Q: What does r2SCAN meta-GGA give for Pb replacing Ge at a full screw dislocation in Ge in Fd$\bar{3}$m (Burgers vector 1/2⟨110⟩, line along ⟨110⟩, core structure: glide set, reconstructed with a double period, one defect per 16.1 Å of line)?
A: The nearest-neighbor distance of Pb at the dislocation core, charge state 0 is 2.66 Å, the q_Löwdin(Pb) at the dislocation core, defect charge q = 0 is 0.17 e, the core-centre distance of the minimum-energy site, charge 0 is 2.9 Å and the Voronoi excess volume, before segregation, of its most favourable core site at charge 0 is 5.4 %.